Task: estimate the HSE06 result for Ca4SbPO (space group I4mm).
Answer: optical dielectric constant 6.76, n 2.60, birefringence magnitude 0.062, reflectivity below the band gap 0.198 and αe 26.2 Å³ per formula unit

Task: estimate the r2SCAN+U and HSE06 result for cubic Cr3B7O13Cl boracite.
Answer: optical dielectric constant 3.21, vibrational part of the static dielectric constant 10.9, n 1.79, birefringence magnitude 0.000, reflectivity below the band gap 0.080 and αe 22.5 Å³ per formula unit

Q: What does HSE06 give for Ca2AgGaF8 (space group Cmmm)?
A: The optical dielectric constant is 2.13, the n is 1.46, the birefringence magnitude is 0.031, the reflectivity below the band gap is 0.035 and the αe is 11.5 Å³ per formula unit.

Task: estimate the r2SCAN and r2SCAN+rVV10 result for Ga4Sb3As (space group P-43m).
Answer: optical dielectric constant 15.0, vibrational part of the static dielectric constant 1.43, n 3.87, birefringence magnitude 0.000, reflectivity below the band gap 0.347 and αe 42.3 Å³ per formula unit
When GaAs0.25Sb0.75 (alloy) is measured, the electronic permittivity is 12.1 (film, 77 K, spectral thermal emittance).

Q: What does r2SCAN and r2SCAN+rVV10 give for cristobalite-like germanium diselenide (space group I-42d)?
A: The optical dielectric constant is 6.93, the vibrational part of the static dielectric constant is 2.86, the n is 2.63, the birefringence magnitude is 0.080, the reflectivity below the band gap is 0.202 and the αe is 12.8 Å³ per formula unit.
In the lab, GeSe2 (phase not stated) shows a refractive index of 2.83 (at 589 nm, middle principal value).

Q: What does HSE06 give for LaHo3S6 (space group P2_1/m)?
A: The optical dielectric constant is 5.97, the n is 2.44, the birefringence magnitude is 0.038, the reflectivity below the band gap is 0.176 and the αe is 35.3 Å³ per formula unit.

Task: estimate the r2SCAN result for Bi2MgPdO6 (space group P2_1/c).
Answer: optical dielectric constant 7.57, vibrational part of the static dielectric constant 24.9, n 2.75, birefringence magnitude 0.352, reflectivity below the band gap 0.218 and αe 20.3 Å³ per formula unit

Q: What does r2SCAN give for Ag2ZnAlF7 (space group Imma) (remark: has imaginary modes)?
A: The optical dielectric constant is 2.51, the n is 1.58, the birefringence magnitude is 0.006, the reflectivity below the band gap is 0.051, the αe is 11.1 Å³ per formula unit and the ωLO,max is 681 1/cm.

Task: estimate the r2SCAN result for gurimite (barium orthovanadate).
Answer: optical dielectric constant 3.68, vibrational part of the static dielectric constant 15.7, n 1.92, birefringence magnitude 0.011, reflectivity below the band gap 0.099 and αe 23.3 Å³ per formula unit

Q: What does r2SCAN give for CuCo4InSe8 (space group F-43m)?
A: The optical dielectric constant is 16.9, the vibrational part of the static dielectric constant is 0.67, the n is 4.11, the birefringence magnitude is 0.000, the reflectivity below the band gap is 0.371 and the αe is 53.5 Å³ per formula unit.

Task: estimate the HSE06 result for Ca2Ti7O16 (space group R-3).
Answer: optical dielectric constant 5.51, n 2.35, birefringence magnitude 0.061, reflectivity below the band gap 0.162 and αe 37.3 Å³ per formula unit

Task: estimate the HSE06 result for KGaI4 (space group P2_1/c).
Answer: optical dielectric constant 3.47, n 1.86, birefringence magnitude 0.041, reflectivity below the band gap 0.091 and αe 27.0 Å³ per formula unit

Q: What does r2SCAN give for Bi3ScO6 (space group R-3)?
A: The optical dielectric constant is 5.44, the vibrational part of the static dielectric constant is 25.1, the n is 2.33, the birefringence magnitude is 0.107, the reflectivity below the band gap is 0.160 and the αe is 22.9 Å³ per formula unit.

Q: What does HSE06 give for LiYSiO4 (space group Pnma)?
A: The optical dielectric constant is 2.91, the n is 1.70, the birefringence magnitude is 0.036, the reflectivity below the band gap is 0.068 and the αe is 7.76 Å³ per formula unit.

Q: What does HSE06 give for Ba2LaNbO6 (space group C2/m)?
A: The optical dielectric constant is 4.23, the n is 2.06, the birefringence magnitude is 0.016, the reflectivity below the band gap is 0.119 and the αe is 20.0 Å³ per formula unit.

Task: estimate the HSE06 result for orthorhombic BaF2 (space group Pnma).
Answer: optical dielectric constant 2.38, n 1.54, birefringence magnitude 0.004, reflectivity below the band gap 0.046 and αe 4.03 Å³ per formula unit
In experiments on it, the refractive index is 1.518 (at 589 nm, 9-coordinate polymorph). In experiments on BaF2 (Fm-3m), the electronic permittivity is 2.16.

Task: estimate the r2SCAN+U and HSE06 result for Ni2O(BO3) (space group Pnma).
Answer: optical dielectric constant 6.84, vibrational part of the static dielectric constant 3.96, n 2.61, birefringence magnitude 0.629, reflectivity below the band gap 0.200 and αe 10.0 Å³ per formula unit

Q: What does HSE06 give for C3H9Cl3GaOP (space group Cc)?
A: The optical dielectric constant is 2.44, the n is 1.56, the birefringence magnitude is 0.019, the reflectivity below the band gap is 0.048 and the αe is 18.5 Å³ per formula unit.

Q: What does r2SCAN and HSE06 give for AgCu5F12 (space group P-1)?
A: The optical dielectric constant is 2.68, the vibrational part of the static dielectric constant is 2.84, the n is 1.64, the birefringence magnitude is 0.166, the reflectivity below the band gap is 0.058 and the αe is 18.6 Å³ per formula unit.

Q: What does r2SCAN and HSE06 give for LiSr3IrO6 (space group C2/c)?
A: The optical dielectric constant is 4.36, the vibrational part of the static dielectric constant is 9.38, the n is 2.09, the birefringence magnitude is 0.026, the reflectivity below the band gap is 0.124 and the αe is 18.8 Å³ per formula unit.

Q: What does r2SCAN give for ErZnAsO (space group P4/nmm)?
A: The optical dielectric constant is 8.91, the vibrational part of the static dielectric constant is 16.8, the n is 2.98, the birefringence magnitude is 0.435, the reflectivity below the band gap is 0.248 and the αe is 11.6 Å³ per formula unit.

Task: estimate the r2SCAN result for barium tungstate (BaWO4) (space group P2_1/m) (remark: has imaginary modes).
Answer: optical dielectric constant 4.19, n 2.05, birefringence magnitude 0.204, reflectivity below the band gap 0.118, αe 11.0 Å³ per formula unit and ωLO,max 904 1/cm
Experimentally, BaWO4 (tetragonal, I41/a) has a refractive index of 1.84 (at 1064 nm).

Q: What does HSE06 give for MgNiGe2O6 (space group C2/c)?
A: The optical dielectric constant is 3.40, the n is 1.84, the birefringence magnitude is 0.039, the reflectivity below the band gap is 0.088 and the αe is 11.5 Å³ per formula unit.

Task: estimate the HSE06 result for CsSnS3 (space group P-1).
Answer: optical dielectric constant 4.51, n 2.12, birefringence magnitude 0.376, reflectivity below the band gap 0.129 and αe 19.4 Å³ per formula unit

Task: estimate the HSE06 result for C6H12MgO14P2 (space group P-1).
Answer: optical dielectric constant 2.47, n 1.57, birefringence magnitude 0.164, reflectivity below the band gap 0.049 and αe 24.7 Å³ per formula unit

Q: What does HSE06 give for LiZnBO3 (space group P-1)?
A: The optical dielectric constant is 2.82, the n is 1.68, the birefringence magnitude is 0.079, the reflectivity below the band gap is 0.064 and the αe is 5.32 Å³ per formula unit.

Task: estimate the r2SCAN result for Sr3B2N4 (space group Pm-3m).
Answer: optical dielectric constant 3.88, vibrational part of the static dielectric constant 10.6, n 1.97, birefringence magnitude 0.000, reflectivity below the band gap 0.107 and αe 17.3 Å³ per formula unit

Q: What does HSE06 give for Ba2TiSe2S2 (space group I4/mmm)?
A: The optical dielectric constant is 8.76, the n is 2.96, the birefringence magnitude is 0.340, the reflectivity below the band gap is 0.245 and the αe is 32.0 Å³ per formula unit.

Task: estimate the HSE06 result for CaMgZnF6 (space group P-31c).
Answer: optical dielectric constant 2.04, n 1.43, birefringence magnitude 0.016, reflectivity below the band gap 0.031 and αe 7.00 Å³ per formula unit

Task: estimate the HSE06 result for CaTi4O9 (space group P4/n).
Answer: optical dielectric constant 3.85, n 1.96, birefringence magnitude 0.065, reflectivity below the band gap 0.105 and αe 19.8 Å³ per formula unit

Task: estimate the r2SCAN+U and HSE06 result for Sr6MnIn(BO3)6 (space group P-1).
Answer: optical dielectric constant 3.12, vibrational part of the static dielectric constant 6.88, n 1.77, birefringence magnitude 0.067, reflectivity below the band gap 0.077 and αe 38.1 Å³ per formula unit

Task: estimate the HSE06 result for Bi4GeS7 (space group Cm).
Answer: optical dielectric constant 13.2, n 3.63, birefringence magnitude 0.665, reflectivity below the band gap 0.323 and αe 56.7 Å³ per formula unit